First-principles data

* Cr4Al (#87): PBEsol bulk modulus K 236 GPa
* B4P3As (#156): PBEsol heat of formation -0.31 eV atom⁻¹
* LaZnGa3 (#2), neutral La-on-Zn antisite defect, 30-atom simulation cell: AM05 density of states within about 0.4 eV of the Fermi energy 0.346 states/eV per atom
* HfTe2 (P63mc), neutral O interstitial, 24-atom cell: HISS density of states within about 0.4 eV of the Fermi energy 0.046 states/eV per atom
* AgCuSn (#216): PET-MAD-S 1.6 (machine-learned potential) bulk modulus K 78 GPa
* In5GaP2Sb4 (#8): M06-SX calculated band gap 0.23 eV
* Sr2GdO4 (100) (#55), 12.2 Å thick layer: PBEsol mean nearest-neighbour (NN) spacing 2.278 Å, film thickness t from the outermost nuclear positions 11.36 Å, shortest interatomic distance d_min 2.094 Å
* GaSn2Sb (#122): MACE-MPA-0 (machine-learned potential) bulk modulus K 43 GPa
* Fe7Pt6 (#166): MEAM (force field) lowest optical phonon frequency at Γ (imaginary shown as negative) 87.73 cm-1
* ZrIrAs (#157), neutral missing As atom (next to 6 Ir and 3 Zr), 27-atom simulation cell: r2SCAN density of states within about 0.4 eV of the Fermi energy 0.423 states/eV per atom
* D019 WIr3 (10-11), 16.1 Å thick layer: PET-OMat-S (machine-learned potential) specific surface energy 3.12 J/m2
* SrMg5Se2S4 (#5): GLLB-SC (remark: doubtful) m_e* 0.26 m_e
* Bi2O2S (bismuth oxysulfide) (#58), (001) surface plane, 5.7 Å thick layer: HISS calculated direct band gap 1.276 eV
* MgCu2SbS4 (#121), neutral missing Mg atom, 32-atom simulation cell, with respect to the elemental phases: HSE06 (remark: doubtful: it includes the strain energy of another functional's geometry) energy of formation 2.19 eV
* ZrNbSn2S8 (Pm): r2SCAN density of states within about 0.4 eV of the Fermi energy 0.210 states/eV per atom
* AgHgPS4 (#7), substitutional Sb impurity at the S site (site 1 of 4), 1 in every 16 substituted: HSE06 calculated energy of the lowest unoccupied state relative to the highest occupied state 1.097 eV, net μ_spin per cell 1 μ_B, maximum site-projected spin moment 0.299 μ_B
* InGa3Se4, nanosheet: HSE06 (remark: doubtful) electron affinity 3.82 eV
* Gd2Si2O7 (P21/c): HISS maximum site-projected spin moment 6.926 μ_B
* HfZr3Ti4Ge4 (#38): PET-OMat-S (machine-learned potential) bulk modulus K 123 GPa
* Ca2Pt3PdZn4 (#21): PBEsol (remark: doubtful: it relaxed to a cell whose proportions differ from the given one's by over 8%) density of states within about 0.4 eV of the Fermi energy 0.303 states/eV per atom
* MgV2O4 (#141), substitutional W impurity at the vanadium site, 1 in every 8 substituted: PBEsol+U density of states within about 0.4 eV of the Fermi energy 0.203 states/eV per atom, spin polarization near E_F -4.67 %, net μ_spin per cell 1.519 μ_B, maximum site-projected spin moment 2.259 μ_B
* AgNCO (#148), substitutional As impurity at the N site, 1 in every 12 substituted: PBEsol+D3(BJ) calculated energy of the lowest unoccupied state relative to the highest occupied state 1.139 eV
* MgZn7SSe7 (#8), substitutional Cu impurity at the Zn site (site 5 of 5), 14.3% Cu substitution: rMS-RPBEl (remark: doubtful) net μ_spin per cell 0.438 μ_B, maximum site-projected spin moment 0.155 μ_B
* Au3Ag2Bi3 (P63/mcm), neutral Ag-on-Au antisite, 32-atom cell, from the pure elements: r²SCAN-L (remark: doubtful: it includes the strain energy of another functional's geometry) energy of formation 0.20 eV
* Hf3SnS8 (P2/m): r²SCAN+rVV10 reciprocal of the direction-averaged inverse hole effective mass 0.994 m_e
* TiPtAu (101) (#129), 9.3 Å thick layer: r2SCAN mean nearest-neighbour (NN) spacing 2.638 Å, film thickness t from the outermost nuclear positions 8.646 Å, shortest interatomic distance d_min 2.551 Å
* RhCu4Zn5 (P4/mmm), (101) surface, 5.8 Å film: HSE06 calculated band gap 0.00 eV
* Cs2PaF7 (001) (#15), 3.5 Å thick layer: r²SCAN+SOC (remark: doubtful: it includes the strain energy of another functional's geometry) specific surface energy 0.19 J/m2
* tetragonal cesium strontium chloride (100), 15.5 Å thick layer: BLYP E_vac − E_VBM 6.09 eV
* Fe2Ir2Rh2Pt3 (#8): r2SCAN (remark: not the ground state) net spin moment 0.97 μB/atom
* zircon-type ScVO4 (I41/amd), Ta substituting for V, 1 in 6: HSE06 (remark: doubtful: it includes the strain energy of another functional's geometry) substitution energy -0.51 eV
* Ti2RhC (11-20) (#166), 5.9 Å thick layer: HSE06 (remark: doubtful: it includes the strain energy of another functional's geometry) specific surface energy 2.45 J/m2